compound & system & method & remark & result \\
\hline
hydroxyl-terminated monoclinic-phase ZrO$_2$($\bar{1}$11) carrying 4.5 bridging OH groups per nm², after 1.5 OH groups per nm² were each replaced by one F & in-plane supercell area: 1.33 nm2 & rev-vdW-DF2//r2SCAN+rVV10 & - & shift of the vacuum level from the unmodified surface (against the potential deep in the slab) 0.14 eV \\
gas-phase ion-pair formation e⁻ + Cu(OH)(dmap) → Cu(OH)⁻ + dmap⁺ (rearranged) + e⁻ & dmap: 1-dimethylamino-2-propoxo & r2SCAN-D4//ωB97X-D3(BJ) & not checked against measurements & thermochemical threshold energy at 0 K 7.37 eV \\
non-crystalline SiO$_2$ layer over a non-crystalline InGaZnO$_4$ underlayer & O atom (bonded to 1 Si at 1.59 Å and 1 In at 2.00 Å with an angle of 144°; 2.6 Å from the defect's centre; 1.1 Å into the amorphous SiO2 from the interface) at an O vacancy (charge +2; 1.3 Å into the amorphous InGaZnO4 from the interface) in a stack & HSE06 ΔSCF & atoms' shifts narrowly missed their lab check; one small model of the interface; includes a wider rearrangement of the stack; atoms move off their sites; not converged with the cell's size & core-level O 1s binding-energy shift (relative to the same atom without the defect) 0.94 eV \\
one Ru solute atom at a substitutional site 5.2 Å under the FM Ni(100) surface & - & RPBE on rescaled rev-vdW-DF2 geometries & the same calculation in rev-vdW-DF2 missed its lab check on pure metals & substitution energy (Ru taken from solid Ru, Ni returned to ferromagnetic solid Ni) 0.43 eV \\
SnO$_2$ (rutile, P4₂/mnm, clean (110) surface) & ligand transfer O* + Hacac → O-H* + acac*, which hands acac to a top Sn atom (originally bonded to 5 O), in-plane supercell area: 1.29 nm2 & rev-vdW-DF2//r2SCAN+rVV10 & not checked against measurements; sensitive to the slab's thickness & adsorption energy before reaction (negative if bound) -1.74 eV; reaction energy (from the separated reactants to the product) -2.56 eV \\
aqueous reaction with reactants B(OH)$_2$(NHBH$_2$) and H$_2$O and products BH$_2$(NH$_2$) and B(OH)$_3$ & non-ionized species at 1 mol·L⁻¹ in pure water, solvent not modeled explicitly & ωB97M-V/SMD//B3LYP-D4 & checked against only a few measurements & Gibbs energy of reaction at 25 °C -46.1 kJ/mol; electronic energy of reaction -34.2 kJ/mol \\
the gas-phase protolysis HfF4 + HI → HfF3I + HF & - & ωB97X-D3(BJ) & - & activation entropy at 298 K and 1 bar (from separated reactants, singlet path) -130.3 J/(mol K); zero-point contribution to the activation enthalpy (from separated reactants, singlet path) -0.1 kJ/mol \\
gaseous SiHF2I & name: difluoroiodosilane & B2GP-PLYP-D3(BJ)//ωB97X-D3(BJ) & - & vertical ionization energy 10.39 eV; adiabatic ionization energy 9.96 eV \\